Simulation summary

SnZnSe2 (P-4m2) was studied in r²SCAN, where its ΔEf equals -0.40 eV atom⁻¹.

Within GGA-PBEsol, cubic BN is found to have a ρ of 3.511 g/cm3, an average nearest-neighbor distance of 1.562 Å, an a-axis length of 3.607 Å and a N-site bond length averaged over the 4 nearest neighbours of 1.562 Å. As measured, BN (F-43m) has a density of 3.47 g/cm³ (cubic, 298 K) and a = 3.62 Å (cubic).